Simulation summary

MoReS4 (P-6m2), at 6 GPa by r²SCAN+rVV10 → density of states within about 0.2 eV of the Fermi level 0.443 states/eV per atom
AgCuO2 (C2/m), -3% biaxial strain in the (001) plane by r2SCAN → density of states within about 0.2 eV of the Fermi level 0.213 states/eV per atom, mean Fermi velocity 1.792 10⁵ m/s
PtMgSe2 (C2/m) by PBE (remark: doubtful) → density of states within about 0.2 eV of the Fermi level 0.055 states/eV per atom
CoPt2NiSi4 (Pm) by LDA → density of states within about 0.2 eV of the Fermi level 0.307 states/eV per atom
TiCoNi2Al2 (Amm2), +1.6% uniaxial strain along [010] by PBEsol → density of states within about 0.2 eV of the Fermi level 0.685 states/eV per atom, energy relative to the unstrained cell 1.950 meV/atom, uniaxial stress, positive in tension 3.147 GPa
IrPtSi2 (P21/m), -0.75% biaxial strain in the (001) plane by revTPSS → density of states within about 0.2 eV of the Fermi level 0.131 states/eV per atom
Sb2AlP3 (P-6m2), on the lattice of Sb2GaP3 by LDA → density of states within about 0.2 eV of the Fermi level 0.321 states/eV per atom
TiCo2Al2 (I4mm), -1% uniaxial strain along [100] by PBE → density of states within about 0.2 eV of the Fermi level 0.699 states/eV per atom